Crystal & System & Theory & Remark & Result \\
\hline
NO precursor or reactant on an unpassivated β-Ga2O3(010) surface & 0.73 intact molecules per nm² & r2SCAN+rVV10 & not checked against measurements; the surface is metastable, as it has a lower form; a bond of the surface opens & adsorption energy E_ads (negative = exothermic) -0.92 eV \\
gas-phase reaction WO2S⁻ → WOS⁻ + O & - & ωB97M-V//ωB97X-D3(BJ) & not checked against measurements & ΔE of dissociation at 0 K 7.64 eV \\
amorphous indium gallium zinc oxide with an atomic ratio of In:Ga:Zn = 2:2:1 & Zn atom (bonded to 5 O at 1.97 to 2.14 Å), defect-free quenched configuration #1 & r2SCAN with semicore states & such values missed their lab check; a learned potential made the glass & ⁶⁷Zn NQCC (C_Q) 9.8 MHz \\
CH3NHCH_ads on molybdenum (110) & - & RPBE//rev-vdW-DF2 & the same calculation in rev-vdW-DF2 missed its lab check & energy of formation from CH4(g), NH3(g) and H2(g) 2.15 eV \\
Cu2O(100) with 5.6 bridging OH/nm² (model of native copper oxide) & reaction [C4H9S]* + HfCl4 → Cl* + [C4H9S]HfCl3 at a full inhibitor layer of butanethiol (bound by BuSH + OH* → C4H9S* + H2O; 5.6 per nm²), less one molecule per cell,, 1.43 nm² slab cell, gas phase at 10 Pa & transition-state theory on optB88-vdW//r2SCAN+rVV10 & not checked against measurements; from a constrained structure, not a true saddle; the true top may be higher; with estimated vibrations & log10 of the net turnover frequency in s⁻¹ at 150 °C, neglecting competing reactions -21.2; log10 of the net turnover frequency in s⁻¹ at 250 °C, neglecting competing reactions -17.2; log10 of the net turnover frequency in s⁻¹ at 350 °C, neglecting competing reactions -14.5 \\
reaction Ti(CH3)* + H* → Ti* + CH4* on Al-terminated γ-TiAl(110) & - & optB88-vdW//rev-vdW-DF2 & the same calculation in rev-vdW-DF2 missed its lab check; the saddle is only one stage's, and another may be higher; DFT didn't follow the whole path & E_act vs. separately adsorbed reactants 0.91 eV \\
gas-phase dissociative electron attachment e⁻ + InH2(OiPr) → InH(OiPr)⁻ + H & - & r2SCAN-D4//ωB97X-D3(BJ) & not checked against measurements & 0 K thermochemical threshold energy 1.01 eV \\
single layer of NbOI2-type NbOCl2 & at -2% strain along the halogen-bridged axis with the other axis held, relaxed from a polar start & PBEsol with spin-orbit coupling & not checked against measurements & valence band maximum at the S point with respect to the top-surface vacuum level -5.866 eV; E_CBM(Y) − E_vac (top side) -5.142 eV \\